First-principles data

rhombohedral SbAsTeSe$_{2}$ (R3m, #160), conduction electrons / r2SCAN+SOC (remark: The undoped crystal's own electrons and holes change the coefficient by 10 μV/K or more up to 10¹⁹ per cm³ at 600 K and up to 10¹⁹ at 900 K, and the second set's often at heavier doping and lower temperature too. Those values hang on the gap, and on giving electrons and holes the same relaxation time. r2SCAN usually makes a gap too narrow. HSE06 gives these bands a gap of 0.32 eV) / absolute Seebeck coefficient S(T = 600 K) at doping level N = 1e+18 cm⁻³: -95 μV K⁻¹ / absolute Seebeck coefficient S(T = 600 K) at doping level N = 1e+19 cm⁻³: -196 μV K⁻¹ / absolute Seebeck coefficient S(T = 600 K) at doping level N = 1e+20 cm⁻³: -126 μV K⁻¹
monoclinic BaCa$_{4}$Te$_{5}$ (C2/m, #12), holes / HSE06+SOC / absolute Seebeck coefficient S(T = 600 K) at doping level N = 1e+18 cm⁻³: 541 μV K⁻¹ / absolute Seebeck coefficient S(T = 600 K) at doping level N = 1e+19 cm⁻³: 345 μV K⁻¹ / absolute Seebeck coefficient S(T = 600 K) at doping level N = 1e+20 cm⁻³: 162 μV K⁻¹ / absolute Seebeck coefficient S(T = 600 K) at doping level N = 1e+21 cm⁻³: 44 μV K⁻¹
orthorhombic SrLaAuS$_{3}$ (Cmcm, #63), holes / r2SCAN+SOC / absolute Seebeck coefficient S(T = 600 K) at doping level N = 1e+18 cm⁻³: 683 μV K⁻¹ / absolute Seebeck coefficient S(T = 600 K) at doping level N = 1e+19 cm⁻³: 486 μV K⁻¹ / absolute Seebeck coefficient S(T = 600 K) at doping level N = 1e+20 cm⁻³: 296 μV K⁻¹ / absolute Seebeck coefficient S(T = 600 K) at doping level N = 1e+21 cm⁻³: 141 μV K⁻¹
hexagonal CsLi(NH$_{2}$)$_{2}$ (P6$_{2}$22, #180), conduction electrons / HSE06+SOC / absolute Seebeck coefficient S(T = 600 K) at doping level N = 1e+18 cm⁻³: -484 μV K⁻¹ / absolute Seebeck coefficient S(T = 600 K) at doping level N = 1e+19 cm⁻³: -288 μV K⁻¹ / absolute Seebeck coefficient S(T = 600 K) at doping level N = 1e+20 cm⁻³: -118 μV K⁻¹
spinel Zr$_{3}$N$_{4}$, holes / r2SCAN+SOC (remark: The undoped crystal's own electrons and holes change the coefficient by 10 μV/K or more up to 10¹⁸ per cm³ at 900 K, and the second set's often at heavier doping and lower temperature too. Those values hang on the gap, and on giving electrons and holes the same relaxation time. r2SCAN usually makes a gap too narrow. HSE06 gives these bands a gap of 1.59 eV) / absolute Seebeck coefficient S(T = 600 K) at doping level N = 1e+18 cm⁻³: 720 μV K⁻¹ / absolute Seebeck coefficient S(T = 600 K) at doping level N = 1e+19 cm⁻³: 522 μV K⁻¹ / absolute Seebeck coefficient S(T = 600 K) at doping level N = 1e+20 cm⁻³: 326 μV K⁻¹ / absolute Seebeck coefficient S(T = 600 K) at doping level N = 1e+21 cm⁻³: 152 μV K⁻¹
TiFe (Pm-3m), holes / r2SCAN+SOC (remark: The undoped crystal's own electrons and holes change the coefficient by 10 μV/K or more up to 10²¹ per cm³ at 300 K, up to 10²¹ at 600 K and up to 10²¹ at 900 K, and the second set's often at heavier doping and lower temperature too. Those values hang on the overlap, and on giving electrons and holes the same relaxation time. HSE06 gives these bands no gap) / absolute Seebeck coefficient S(T = 600 K) at doping level N = 1e+18 cm⁻³: 9 μV K⁻¹ / absolute Seebeck coefficient S(T = 600 K) at doping level N = 1e+19 cm⁻³: 9 μV K⁻¹ / absolute Seebeck coefficient S(T = 600 K) at doping level N = 1e+20 cm⁻³: 9 μV K⁻¹ / absolute Seebeck coefficient S(T = 600 K) at doping level N = 1e+21 cm⁻³: 10 μV K⁻¹
langasite-type La$_{3}$Ga$_{5}$HfO$_{14}$, conduction electrons / HSE06+SOC / absolute Seebeck coefficient S(T = 600 K) at doping level N = 1e+18 cm⁻³: -471 μV K⁻¹ / absolute Seebeck coefficient S(T = 600 K) at doping level N = 1e+19 cm⁻³: -277 μV K⁻¹ / absolute Seebeck coefficient S(T = 600 K) at doping level N = 1e+20 cm⁻³: -111 μV K⁻¹
monoclinic WO$_{3}$ (P2$_{1}$/c, #14), holes / HSE06+SOC / absolute Seebeck coefficient S(T = 600 K) at doping level N = 1e+18 cm⁻³: 815 μV K⁻¹ / absolute Seebeck coefficient S(T = 600 K) at doping level N = 1e+19 cm⁻³: 617 μV K⁻¹ / absolute Seebeck coefficient S(T = 600 K) at doping level N = 1e+20 cm⁻³: 419 μV K⁻¹ / absolute Seebeck coefficient S(T = 600 K) at doping level N = 1e+21 cm⁻³: 227 μV K⁻¹
Li8SiO6 (P63cm), holes / HSE06+SOC (remark: The holes are so heavy that they may hop rather than move in bands, which the calculation assumes) / absolute Seebeck coefficient S(T = 600 K) at doping level N = 1e+18 cm⁻³: 853 μV K⁻¹ / absolute Seebeck coefficient S(T = 600 K) at doping level N = 1e+19 cm⁻³: 655 μV K⁻¹ / absolute Seebeck coefficient S(T = 600 K) at doping level N = 1e+20 cm⁻³: 457 μV K⁻¹ / absolute Seebeck coefficient S(T = 600 K) at doping level N = 1e+21 cm⁻³: 260 μV K⁻¹
hexagonal BaTiSi$_{3}$O$_{9}$ (P$\bar{6}$c2, #188), conduction electrons / HSE06+SOC (remark: The electrons are so heavy that they may hop rather than move in bands, which the calculation assumes) / absolute Seebeck coefficient S(T = 600 K) at doping level N = 1e+18 cm⁻³: -858 μV K⁻¹ / absolute Seebeck coefficient S(T = 600 K) at doping level N = 1e+19 cm⁻³: -660 μV K⁻¹ / absolute Seebeck coefficient S(T = 600 K) at doping level N = 1e+20 cm⁻³: -461 μV K⁻¹ / absolute Seebeck coefficient S(T = 600 K) at doping level N = 1e+21 cm⁻³: -261 μV K⁻¹
orthorhombic K$_{2}$SiAs$_{2}$ (Ibam, #72), holes / r2SCAN+SOC / absolute Seebeck coefficient S(T = 600 K) at doping level N = 1e+18 cm⁻³: 661 μV K⁻¹ / absolute Seebeck coefficient S(T = 600 K) at doping level N = 1e+19 cm⁻³: 463 μV K⁻¹ / absolute Seebeck coefficient S(T = 600 K) at doping level N = 1e+20 cm⁻³: 270 μV K⁻¹ / absolute Seebeck coefficient S(T = 600 K) at doping level N = 1e+21 cm⁻³: 95 μV K⁻¹
orthorhombic CsLuCdTe$_{3}$ (Cmcm, #63), conduction electrons / r2SCAN+SOC / absolute Seebeck coefficient S(T = 600 K) at doping level N = 1e+18 cm⁻³: -572 μV K⁻¹ / absolute Seebeck coefficient S(T = 600 K) at doping level N = 1e+19 cm⁻³: -374 μV K⁻¹ / absolute Seebeck coefficient S(T = 600 K) at doping level N = 1e+20 cm⁻³: -184 μV K⁻¹ / absolute Seebeck coefficient S(T = 600 K) at doping level N = 1e+21 cm⁻³: -56 μV K⁻¹
orthorhombic Cu$_{2}$SnS$_{3}$ (Cmc2$_{1}$, #36), conduction electrons / HSE06+SOC / absolute Seebeck coefficient S(T = 600 K) at doping level N = 1e+18 cm⁻³: -338 μV K⁻¹ / absolute Seebeck coefficient S(T = 600 K) at doping level N = 1e+19 cm⁻³: -161 μV K⁻¹ / absolute Seebeck coefficient S(T = 600 K) at doping level N = 1e+20 cm⁻³: -65 μV K⁻¹
BaYAgS3 (Cmcm), electrons / r2SCAN+SOC / absolute Seebeck coefficient S(T = 600 K) at doping level N = 1e+18 cm⁻³: -555 μV K⁻¹ / absolute Seebeck coefficient S(T = 600 K) at doping level N = 1e+19 cm⁻³: -358 μV K⁻¹ / absolute Seebeck coefficient S(T = 600 K) at doping level N = 1e+20 cm⁻³: -174 μV K⁻¹ / absolute Seebeck coefficient S(T = 600 K) at doping level N = 1e+21 cm⁻³: -53 μV K⁻¹
n = 3 Ruddlesden–Popper Sr$_{4}$Ti$_{3}$O$_{10}$, holes / HSE06+SOC / absolute Seebeck coefficient S(T = 600 K) at doping level N = 1e+18 cm⁻³: 791 μV K⁻¹ / absolute Seebeck coefficient S(T = 600 K) at doping level N = 1e+19 cm⁻³: 593 μV K⁻¹ / absolute Seebeck coefficient S(T = 600 K) at doping level N = 1e+20 cm⁻³: 396 μV K⁻¹ / absolute Seebeck coefficient S(T = 600 K) at doping level N = 1e+21 cm⁻³: 207 μV K⁻¹
orthorhombic BaVO$_{3}$Cl (Pnma, #62), holes / HSE06+SOC / absolute Seebeck coefficient S(T = 600 K) at doping level N = 1e+18 cm⁻³: 759 μV K⁻¹ / absolute Seebeck coefficient S(T = 600 K) at doping level N = 1e+19 cm⁻³: 560 μV K⁻¹ / absolute Seebeck coefficient S(T = 600 K) at doping level N = 1e+20 cm⁻³: 361 μV K⁻¹ / absolute Seebeck coefficient S(T = 600 K) at doping level N = 1e+21 cm⁻³: 159 μV K⁻¹